{"compound": "TiSiO4", "space_group": "F-43m", "method": "GGA-PBE", "G_Hill [GPa]": 25.81, "Young's modulus E in the Hill approximation [GPa]": 71.87, "elastic stiffness coefficient c11 [GPa]": 133.7, "elastic stiffness coefficient c12 [GPa]": 99.82, "elastic stiffness coefficient c44 [GPa]": 34.21}
{"compound": "AuPt", "space_group": "P-6m2", "system": "-0.5% uniaxial strain along [0001]", "method": "EAM (force field)", "strain-induced change in total energy [meV per atom]": 0.212, "uniaxial tensile stress (negative in compression) [GPa]": -0.845}